Simulation summary

Formula; Space group; System; Functional; Remark; Density of states within about 0.2 eV of the Fermi level [states/eV per atom]
Sc5IrNi4; P4/mmm; (110) surface, 6.6 Å film; r2SCAN meta-GGA; doubtful; 0.733